First-principles data

Al₄Cr₂Sc in I4/mmm by r²SCAN → net spin moment 0.02 μB/atom
Ca2Mn3O8 in C2/m by r2SCAN+U → net spin moment 0.69 μB/atom
CaLa₂Y₂ in R3̄m by r²SCAN → net spin moment 0.00 μB/atom
CsFe₂RbSe₄ in C2 by r2SCAN+rVV10 → net spin moment 0.00 μB/atom
Br₆Rb₂Ru in Fm3̄m by r2SCAN+rVV10 → net spin moment 0.22 μB/atom
SrCaNi2As2 in P-3m1 by r²SCAN → net spin moment 0.07 μB/atom
INRb₃ in P1̄ by r2SCAN+rVV10 → net spin moment 0.13 μB/atom
Cs2Au2UTe4 in C2/m by r2SCAN+rVV10 → net spin moment 0.00 μB/atom